| compound | symmetry | system | theory | result |
|---|---|---|---|---|
| InBi (indium bismuthide) | #129 | Sn_Bi, 1 of 16 replaced | DFT-HSE06 | density of states within about 0.4 eV of the Fermi level 0.287 states/eV per atom |
| Fe₆GeSi | #123 | - | N12 | density of states within about 0.4 eV of the Fermi level 0.984 states/eV per atom; spin polarisation near the Fermi level -55.56 %; largest spin moment on one atom 2.138 μB |
| In₄Ga₃As₂Sb₅ | #1 | neutral As_Ga (next to 6 Sb), simulation box of 28 atoms | DFT-HSE06 | density of states within about 0.4 eV of the Fermi level 0.430 states/eV per atom |
| intermetallic V₁₃W₃ | #38 | Nb_W (next to 12 V and 2 W), 1 of 6 replaced | DFT-r2SCAN | density of states within about 0.4 eV of the Fermi level 1.391 states/eV per atom |
| TiAlN₂ (titanium aluminum nitride) | #122 | neutral V_Al, simulation box of 32 atoms | DFT-PBEsol | density of states within about 0.4 eV of the Fermi level 0.434 states/eV per atom |
| CaRhSi (calcium rhodium silicide) | #129 | - | DFT (LDA) | density of states within about 0.4 eV of the Fermi level 0.537 states/eV per atom |
| rock-salt NbC | Fm-3m | La substituting for Nb, 1 in 27 | SOGGA | density of states within about 0.4 eV of the Fermi level 0.373 states/eV per atom |
| Sr7In3O2 | P2/m | Fe substituting for In (next to 2 In and 10 Sr), 1 in 6 | DFT-HSE06 | density of states within about 0.4 eV of the Fermi level 0.339 states/eV per atom; spin polarisation near the Fermi level 1.79 %; net spin moment of the cell 3.872 μB; largest spin moment on one atom 3.738 μB |
| intermetallic Sc₂CoGa | #123 | neutral Sc_Co, simulation box of 32 atoms | HSE03 | density of states within about 0.4 eV of the Fermi level 0.443 states/eV per atom; spin polarisation near the Fermi level 12.47 %; net spin moment of the cell 6.54 μB; largest spin moment on one atom 1.785 μB |
| SrCd₂SbBi | #8 | - | DFT-r2SCAN | density of states within about 0.4 eV of the Fermi level 0.047 states/eV per atom |
| hexagonal hafnium diboride | - | - | OFR2 | density of states within about 0.4 eV of the Fermi level 0.097 states/eV per atom |
| TaIr3 | R-3m | Nb substituting for Ta (site 1 of 2), 1 in 12 | optB88-vdW | density of states within about 0.4 eV of the Fermi level 0.412 states/eV per atom |
| Ti₄PdS₈ (titanium palladium sulfide) | #12 | P_S (site 1 of 3), 1 of 16 replaced | DFT-r2SCAN | density of states within about 0.4 eV of the Fermi level 0.332 states/eV per atom |
| intermetallic HfZnAl₂ | #123 | Cd_Zn, 1 of 8 replaced | DFT-r2SCAN | density of states within about 0.4 eV of the Fermi level 0.241 states/eV per atom |
| NiTeS2 | R-3m | - | DFT-PBEsol | density of states within about 0.4 eV of the Fermi level 0.683 states/eV per atom |
| intermetallic Ni₂CuAl₄ | #12 | Fe_Ni (site 2 of 2), doped with 25% iron | DFT-PBEsol | density of states within about 0.4 eV of the Fermi level 0.355 states/eV per atom |
| intermetallic Nb₂CoAl₃ | #194 | - | DFT-PBEsol | density of states within about 0.4 eV of the Fermi level 0.671 states/eV per atom; shear modulus (Hill average) 111.3 GPa; Young's modulus (Hill average) 274.3 GPa; elastic constant C11 313.3 GPa; elastic constant C12 80.34 GPa; elastic constant C13 110.6 GPa |
| LaRuIn | P31m | neutral In-on-Ru antisite (next to 6 In and 3 La), 27-atom cell | HSE12s | density of states within about 0.4 eV of the Fermi level 0.575 states/eV per atom |
| Y₅S₇ (yttrium sulfide) | #12 | neutral Sᵢ, simulation box of 36 atoms | HSE12 | density of states within about 0.4 eV of the Fermi level 0.081 states/eV per atom |
| Sc2Rh5CuB2 | P4/mbm | neutral Sc-on-Rh antisite (4-fold site), 40-atom cell | DFT-HSE06 | density of states within about 0.4 eV of the Fermi level 0.329 states/eV per atom |
| Nb3Te | Pm-3n | P substituting for Te, 1 in 8 | DFT-HSE06 | density of states within about 0.4 eV of the Fermi level 0.382 states/eV per atom |
| intermetallic YCu₄Ga₈ | #12 | Co_Cu, 1 of 8 replaced | DFT-PBEsol | density of states within about 0.4 eV of the Fermi level 0.304 states/eV per atom |
| intermetallic Au₅Sn | #155 | vanadium-for-Au substitution (next to 9 Au and 3 Sn), 1 of 20 replaced | DFT-PBEsol | density of states within about 0.4 eV of the Fermi level 0.398 states/eV per atom; spin polarisation near the Fermi level 17.28 %; net spin moment of the cell 2.825 μB; largest spin moment on one atom 2.394 μB |
| SrTi4O8 | R-3m | Hf substituting for Ti (site 1 of 2), 1 in 8 | TM | density of states within about 0.4 eV of the Fermi level 0.613 states/eV per atom |